InScZnO4 [R3m], +1% biaxial strain in the (0001) plane by LDA => volume 12.4 Å³/atom
Cr2SbTe [P-6m2], -1.2% biaxial strain in the (0001) plane by LDA => density of states within about 0.2 eV of the Fermi level 0.608 states/eV per atom, mean Fermi velocity 3.349 10⁵ m/s, spin polarisation near the Fermi level 31.16 %, largest spin moment on one atom 3.150 μB
Ba4CaZr5O15 [Cmmm] by rigid-ion Morse (force field) => volume 14.6 Å³/atom
tetragonal TiCoGe2 [P4/mmm] by PBE => density of states within about 0.2 eV of the Fermi level 0.709 states/eV per atom, mean Fermi velocity 2.770 10⁵ m/s, largest spin moment on one atom 0.099 μB, spin polarisation near the Fermi level -10.24 %